IrMnRh in I4mm, #107; DFT-r2SCAN; largest site-resolved magnetic moment 3.52 μ_B; magnetization 0.00 T; abs((N_↑ − N_↓)/(N_↑ + N_↓)) at EF 0.0 %; FM stabilisation energy against the most favourable competing order -351 meV per magnetic atom
pyrite-type MnTe2 in Pa-3; r2SCAN+rVV10; largest site-resolved magnetic moment 4.36 μ_B; magnetization 0.00 T; FM stabilisation energy against the most favourable competing order -110 meV per magnetic atom [observed: ordered moment = 5 μB (cubic, for Mn, 4.2 K)]